First-principles data

Formula	Space group	System	Theory	Result
AsGaInN	P3m1, trigonal	-	WC	mean density of states in a window of roughly ±0.2 eV centred on EF 0.318 states/eV per atom
Ga2NAs	P3m1	-	DFT (LDA)	mean density of states in a window of roughly ±0.2 eV centred on EF 0.133 states/eV per atom
Pd3Pt2RuSi3	Pm, monoclinic	-0.75% uniaxial deformation along [100]	revTPSS	mean density of states in a window of roughly ±0.2 eV centred on EF 0.406 states/eV per atom
Ni2SSe	P4mm, tetragonal	-	DFT-PBE	mean density of states in a window of roughly ±0.2 eV centred on EF 1.144 states/eV per atom; mean Fermi velocity ⟨vF⟩ 3.165 10⁵ m/s